Simulation summary

1. (11-20) LaAu4AgGa2 surface (R-3m), slab thickness = 6.7 Å: r²SCAN+D4 density of states within about 0.2 eV of the Fermi level 0.394 states/eV per atom
2. Fe2Co3Pt5 (P4/mmm): HSE12 density of states within about 0.2 eV of the Fermi level 0.329 states/eV per atom, spin polarisation near the Fermi level -39.95 %, largest spin moment on one atom 3.509 μB
3. LaNiCu2 (R3m), (11-20) surface, 6.2 Å film: r²SCAN+rVV10 density of states within about 0.2 eV of the Fermi level 0.526 states/eV per atom
4. (10-10) InTeS2 surface (R-3m), slab thickness = 6.5 Å: optB86b-vdW (remark: doubtful) density of states within about 0.2 eV of the Fermi level 0.286 states/eV per atom
5. RuI3 (R-3): optB88-vdW density of states within about 0.2 eV of the Fermi level 1.376 states/eV per atom
6. Rb3Bi, (110) film, about 10 Å thick, with K for the outermost Rb: DFT (LDA) density of states within about 0.2 eV of the Fermi level 0.617 states/eV per atom
7. Sc3AsTe2 (C2/c), (010) surface, 18.0 Å film: DFT-r2SCAN density of states within about 0.2 eV of the Fermi level 0.657 states/eV per atom
8. (110) Ti3IrRh2 surface (P4/mmm), slab thickness = 8.2 Å: DFT-HSE06 density of states within about 0.2 eV of the Fermi level 0.480 states/eV per atom
9. IrNi3B2 (C2/m), (110) surface, 10.1 Å film: DFT-HSE06 density of states within about 0.2 eV of the Fermi level 0.356 states/eV per atom
10. Ti2NbZn3 (P4/mmm), (110) surface, 6.0 Å film: DFT-r2SCAN density of states within about 0.2 eV of the Fermi level 1.216 states/eV per atom
11. Y2AgSe (Cmcm): r²SCAN+SOC density of states within about 0.2 eV of the Fermi level 0.504 states/eV per atom
12. (100) MgLa2Co2 surface (P4/mbm), slab thickness = 10.9 Å: DFT-r2SCAN density of states within about 0.2 eV of the Fermi level 0.713 states/eV per atom
13. Ti3Se2 (I4/mmm), two-dimensional crystal, 1 layer thick: mBEEF density of states within about 0.2 eV of the Fermi level 0.397 states/eV per atom
14. TaWC2, (11-20) film, about 7 Å thick, with Nb for the outermost Ta: DFT-r2SCAN density of states within about 0.2 eV of the Fermi level 0.532 states/eV per atom
15. Sc4AsSe4 (I4/m), (110) surface, 6.0 Å film: DFT-r2SCAN density of states within about 0.2 eV of the Fermi level 0.664 states/eV per atom
16. Ta6Nb, film, in (100) orientation,, t_film ≈ 10 Å, surface ∥ parent {210}_cubic, outermost Ta → Hf: DFT-PBEsol density of states within about 0.2 eV of the Fermi level 1.409 states/eV per atom
17. (100) TaPd2 surface (Immm), slab thickness = 7.1 Å: DFT-PBEsol density of states within about 0.2 eV of the Fermi level 0.794 states/eV per atom
18. ScZrP2 (R-3m): DFT-PBEsol density of states within about 0.2 eV of the Fermi level 0.381 states/eV per atom, mean Fermi velocity 6.263 10⁵ m/s, shear modulus (Hill average) 75.91 GPa, Young's modulus (Hill average) 189.2 GPa, elastic constant C11 222.1 GPa, elastic constant C12 62.39 GPa
19. (11-20) Sc2SbSe surface (P-6m2), slab thickness = 9.8 Å: DFT (LDA) density of states within about 0.2 eV of the Fermi level 0.534 states/eV per atom
20. (110) Ta8Nb surface (I4/mmm), slab thickness = 13.9 Å: DFT-PBEsol density of states within about 0.2 eV of the Fermi level 1.336 states/eV per atom
21. (100) CaIrP surface (I41md), slab thickness = 8.3 Å: DFT-PBEsol density of states within about 0.2 eV of the Fermi level 0.443 states/eV per atom
22. (110) CaLa3Pt2 surface (Pmc21), slab thickness = 4.3 Å: vdW-DF-cx density of states within about 0.2 eV of the Fermi level 0.957 states/eV per atom
23. (110) ZrAgZn2 surface (Fm-3m), slab thickness = 6.8 Å: DFT-HSE06 density of states within about 0.2 eV of the Fermi level 0.452 states/eV per atom
24. BaCa2Sn (Cmcm): r²SCAN+SOC density of states within about 0.2 eV of the Fermi level 0.355 states/eV per atom
25. (100) ScZrS surface (P4/nmm), slab thickness = 5.4 Å: SG4 density of states within about 0.2 eV of the Fermi level 0.873 states/eV per atom
26. (010) ZrInSb2 surface (Amm2), slab thickness = 4.0 Å: DFT-r2SCAN density of states within about 0.2 eV of the Fermi level 0.833 states/eV per atom
27. (100) Nb6WRh surface (I4/mmm), slab thickness = 6.8 Å: rev-vdW-DF2 density of states within about 0.2 eV of the Fermi level 1.106 states/eV per atom
28. La3Au2Ag3 (P-62m): DFT-r2SCAN density of states within about 0.2 eV of the Fermi level 0.754 states/eV per atom
29. SrMn2C2 (I4/mmm): optPBE-vdW density of states within about 0.2 eV of the Fermi level 0.658 states/eV per atom, spin polarisation near the Fermi level -37.17 %, largest spin moment on one atom 1.665 μB
30. V3W3Cr2, film, in (010) orientation,, ~8 Å thick ({110} of the parent tetragonal lattice): DFT-r2SCAN density of states within about 0.2 eV of the Fermi level 0.744 states/eV per atom
31. (100) NbPt4Pd2 surface (C2/m), slab thickness = 8.7 Å: DFT-r2SCAN density of states within about 0.2 eV of the Fermi level 0.796 states/eV per atom
32. (10-10) YGa3Al2 surface (P-3m1), slab thickness = 15.7 Å: DFT-HSE06 density of states within about 0.2 eV of the Fermi level 0.271 states/eV per atom